RPBE//rev-vdW-DF2 run on CH3OH* → CH3O* + H* on Mo(321) already carrying 2.7 × 10¹⁴ CH2CHCH2/cm², 1.11 nm² cell (remark: any barrier to entering the layer is left out) finished: transition-state energy relative to the gas-phase reactant = 0.24 eV
optB88-vdW//rev-vdW-DF2 run on the reaction Ir(CH2CHCH2)(CO)3* → Ir(CH2CHCH)(CO)3* + H* on Ir(111) precovered with 7.4 O per nm², 1.61 nm² cell (remark: the same calculation in rev-vdW-DF2 missed its lab check on clean surfaces' barriers; the barrier may be far too high, as the path may not begin at the reactant's lowest pose) finished: transition-state energy relative to the gas-phase reactant = -1.01 eV